Calculated properties

Formula	Space group	Theory	HSE06 direct–fundamental gap difference including SOC [eV]	Spin–orbit lowering of the HSE06 gap E$_g$ [eV]
SrPd$_3$O$_4$	Pm$\bar{3}$n, cubic	HSE06 with spin-orbit coupling	0.00	0.08